| crystal | theory | remark | result | expt. |
|---|---|---|---|---|
| InAs (110)/Rh interface | r2SCAN with HSE06 band edges | this method failed a lab check: a barrier's change between two contacts on one III–V crystal; this method failed a lab check: a barrier's change between two nitrides or other such compounds on Si or Ge | n-type SBH -0.507 eV; p-type SBH 0.756 eV | - |
| I4/mcm Hf2Si(101) on F-43m ZnS(110) | r2SCAN+rVV10 with HSE06 band edges | this method failed a lab check: a barrier's change between two metals on one substrate | n-type SBH 1.25 eV; p-type SBH 2.15 eV | - |
| P4/mbm V$_3$B$_2$ (100) on a R3m InGaZnO$_4$ (11-20) substrate | r2SCAN+rVV10 with HSE06 band edges | this method failed a lab check: a barrier's change between two metals on one substrate | n-type SBH -0.0316 eV; p-type SBH 3.02 eV | - |
| Fm-3m TiN (100) on a P2$_1$/c La$_2$SiO$_5$ (010) substrate | r2SCAN+rVV10 with HSE06 band edges | this method failed a lab check: a barrier's change between two metals on one substrate | n-type SBH 1.40 eV; p-type SBH 4.84 eV | - |
| I4/mcm Cr$_5$B$_3$ (101) on a P-4m2 AlGaAs$_2$ (112) [zincblende (110)] substrate | r2SCAN+rVV10 with HSE06 band edges | this method failed a lab check: a barrier's change between two metals on one substrate | n-type SBH 0.945 eV; p-type SBH 0.805 eV | - |
| P-6m2 MoC (11-20) on an I-42d AgAlTe$_2$ (101) substrate | r2SCAN+rVV10 with HSE06 band edges | this method failed a lab check: a barrier's change between two metals on one substrate | n-type SBH 1.20 eV; p-type SBH 0.767 eV | - |
| Pm-3m PrCd (100) on a F-43m AlSb (100) substrate, coincidence cell 2 | r2SCAN+rVV10 with HSE06 band edges | this method failed a lab check: a barrier's change between two metals on one substrate; 4f levels left out | n-type SBH 0.789 eV; p-type SBH 0.765 eV | - |
| In$_2$AsP (001)/Pt interface | r2SCAN with HSE06 band edges | this method failed a lab check: a barrier's change between two contacts on one III–V crystal; this method failed a lab check: a barrier's change between two nitrides or other such compounds on Si or Ge | n-type SBH -0.0146 eV; p-type SBH 0.765 eV | - |
| Ir on Ga2AsSb(110) | r2SCAN with HSE06 band edges | this method failed a lab check: a barrier's change between two contacts on one III–V crystal; this method failed a lab check: a barrier's change between two nitrides or other such compounds on Si or Ge | n-type SBH 0.0749 eV; p-type SBH 0.337 eV | - |
| P-3m1 TiTe2(0001) on Fm-3m CaTe(100) | r2SCAN+rVV10 with HSE06 band edges | this method failed a lab check: a barrier's change between two metals on one substrate | n-type SBH 2.02 eV; p-type SBH 0.00321 eV | - |
| Pm-3m AuZn (110) on a P2$_1$/m HfSe$_3$ (001) substrate | r2SCAN+rVV10 with HSE06 band edges | this method failed a lab check: a barrier's change between two metals on one substrate | n-type SBH 0.203 eV; p-type SBH 0.624 eV | - |
| P6$_3$/mmc Co (10-11) on a R-3m Ba$_3$As$_2$O$_8$ (01-12) substrate | r2SCAN+rVV10 with HSE06 band edges | this method failed a lab check: a barrier's change between two metals on one substrate | n-type SBH 2.07 eV; p-type SBH 4.20 eV | - |
| Im-3m Ta (110) on a Pm-3m SrTiO$_3$ (100) substrate | r2SCAN+rVV10 with HSE06 band edges | this method failed a lab check: a barrier's change between two metals on one substrate | n-type SBH 0.175 eV; p-type SBH 3.16 eV | - |
| Im-3m Cs(100) on Fm-3m MgO(100) | r2SCAN+rVV10 with HSE06 band edges | this method failed a lab check: a barrier's change between two metals on one substrate | n-type SBH 2.12 eV; p-type SBH 4.58 eV | - |
| ML HfSe$_2$/Sb (0001) | r2SCAN+rVV10 with HSE06 band edges | this method failed a lab check: a barrier's change between two contacts, against spectra | n-type SBH 0.209 eV; p-type SBH 0.927 eV | - |
| P6/mmm AlB2(10-12) on Pm-3m BaSnO3(100) | r2SCAN+rVV10 with HSE06 band edges | this method failed a lab check: a barrier's change between two metals on one substrate | n-type SBH -0.358 eV; p-type SBH 2.94 eV | - |
| Pm-3m FeCo(110) on P63mc BeO(10-10) | r2SCAN+rVV10 with HSE06 band edges | this method failed a lab check: a barrier's change between two metals on one substrate | n-type SBH 5.03 eV; p-type SBH 4.57 eV | - |
| P6$_3$/mmc Hf (10-10) on a R-3m MgCN$_2$ (01-12) substrate | r2SCAN+rVV10 with HSE06 band edges | this method failed a lab check: a barrier's change between two metals on one substrate | n-type SBH 1.70 eV; p-type SBH 3.32 eV | - |
| I4/mmm In (110) on a P-43m Cu$_3$TaS$_4$ (100) substrate | r2SCAN+rVV10 with HSE06 band edges | this method failed a lab check: a barrier's change between two metals on one substrate | n-type SBH 1.11 eV; p-type SBH 1.74 eV | - |
| Fm-3m Ag (111) on a R-3m B$_6$P (0001) substrate | r2SCAN+rVV10 with HSE06 band edges | this method failed a lab check: a barrier's change between two metals on one substrate | n-type SBH 1.44 eV; p-type SBH 1.76 eV | - |
| BP (001)/Yb interface | r2SCAN with HSE06 band edges | this method failed a lab check: a barrier's change between two contacts on one III–V crystal; this method failed a lab check: a barrier's change between two nitrides or other such compounds on Si or Ge | n-type SBH 0.770 eV; p-type SBH 1.18 eV | - |
| Fm-3m Al (100) on a F-43m ZnSe (100) substrate, coincidence cell 2 | r2SCAN+rVV10 with HSE06 band edges | this method failed a lab check: a barrier's change between two metals on one substrate | n-type SBH 0.931 eV; p-type SBH 1.41 eV | Al on ZnSe: Schottky barrier for electrons = 0.76 eV (300 K), Schottky barrier for holes = 1.94 eV (interface Fermi level relative to valence-band maximum) |
| Fm-3m Co$_2$FeAl (110) on a P6$_3$/m Si$_3$N$_4$ (10-10) substrate | r2SCAN+rVV10 with HSE06 band edges | this method failed a lab check: a barrier's change between two metals on one substrate | n-type SBH 3.79 eV; p-type SBH 2.00 eV | - |
| Ir (111)/SnO$_2$ (100) (rutile structure) stack | r2SCAN+rVV10 with HSE06 band edges | - | n-type SBH 0.448 eV | - |
| Fm-3m Ag (111) on an I4$_1$/a CaWO$_4$ (101) substrate | r2SCAN+rVV10 with HSE06 band edges | this method failed a lab check: a barrier's change between two metals on one substrate | n-type SBH 2.18 eV; p-type SBH 3.40 eV | - |
| Fm-3m Co2MnSi(111) on Fd-3m C(110), fit 3 | r2SCAN+rVV10 with HSE06 band edges | this method failed a lab check: a barrier's change between two metals on one substrate | n-type SBH 4.27 eV; p-type SBH 1.04 eV | - |
| Cmcm CaTi$_2$O$_4$ (001) on a F-43m BAs (100) substrate | r2SCAN+rVV10 with HSE06 band edges | this method failed a lab check: a barrier's change between two metals on one substrate | n-type SBH 1.57 eV; p-type SBH 0.184 eV | - |
| Y(0001) on YF3(111) (β-YF3 structure) | r2SCAN+rVV10 with HSE06 band edges | - | n-type SBH 2.36 eV | - |
| ML WSSe (Se side down)/IrO$_2$ (110) | r2SCAN+rVV10 with HSE06 band edges | this method failed a lab check: a barrier's change between two contacts, against spectra | n-type SBH 1.86 eV; p-type SBH 0.0652 eV | - |
| Fm-3m TbAs(100) on Fm-3m CaS(100) | r2SCAN+rVV10 with HSE06 band edges | this method failed a lab check: a barrier's change between two metals on one substrate; 4f levels left out | n-type SBH 1.11 eV; p-type SBH 2.28 eV | - |
| I4/mmm Pt$_2$Si (100) on a Fm-3m MgO (100) substrate | r2SCAN+rVV10 with HSE06 band edges | this method failed a lab check: a barrier's change between two metals on one substrate | n-type SBH 4.03 eV; p-type SBH 2.67 eV | - |
| Fm-3m LuS (100) on a Fm-3m SrO (100) substrate, coincidence cell 2 | r2SCAN+rVV10 with HSE06 band edges | this method failed a lab check: a barrier's change between two metals on one substrate | n-type SBH 0.895 eV; p-type SBH 3.88 eV | - |